Crystal, Symmetry, Functional, Density [g/cm3], Mean nearest-neighbour distance [Å], a-axis length [Å], ⟨d⟩ from the Be site to its 8 NNs [Å], experimental value
NiBe, Pm-3m, DFT (PBEsol), 6.517, 2.238, 2.584, 2.238, "density 6.25 g/cm³ (B2), a = 2.621 Å (CsCl type)"